Calculated properties

compound & system & method & remark & result \\
\hline
Si & interstitial Na paired with a substitutional Pt dopant, μ$_{tot}$(q = +2) = 1 μB, μ$_{tot}$(q = +1) = 0 μB & DD-r2SCAN & the spin is unsure; the pair isn't bound at some charges; such values missed their lab check & vertical transition energy for radiative electron capture, initial charge state +2 0.98 eV; vertical hole photoionization energy of the defect in charge state +2 0.17 eV \\
hydroxylated (-111) face of monoclinic-phase HfO$_2$ with singly coordinated OH at 2.3 nm⁻² and bridging OH at 2.3 nm⁻² & gain peak (mostly the C-H stretch of CH bonded to two C; the lower in wavenumber of 2 such) in the infrared difference spectrum (after less before, reacting groups only, field normal to the surface, 20 cm-1 line width) of the step OH* + aniline → NHPh* + H2O, 1.3 nm² supercell & r2SCAN+rVV10 & not checked against measurements; the product may have lower forms & increase in I$_{IR}$ per cell, reported as one line of the same peak amplitude 2.2 km/mol \\
SiO* → O* + Si* on Al-terminated Al$_3$Ti(110) & - & RPBE//rev-vdW-DF2 & no saddle, as the path falls straight to the products; the top lies below the separated reactants or products & forward barrier on the proposed reaction coordinate, measured from the adsorbed reactant -0.12 eV; apparent activation energy along the proposed path, relative to the reactant in the gas phase -2.00 eV \\
amorphous InGaZnO$_4$ quenched at 3 K/ps & Ga atom (bonded to 4 O; 2.66 Å from the defect) at an O vacancy holding two H (charge 0; as two H on metals; the missing O was bonded to 1 In, 1 Ga and 1 Zn; nearest metals Zn at 2.1 Å, In at 2.1 Å, Zn at 2.7 Å, Ga at 3.0 Å and Ga at 3.1 Å) & LAK on r2SCAN geometries & such values missed their lab check; a learned potential made the glass & ⁷¹Ga quadrupolar coupling constant C_Q -19.0 MHz \\